Calculated properties

When monoclinic Sc₂Sr₂O₅ in C2/m is calculated with GGA-PBEsol, the bulk modulus K is 131 GPa.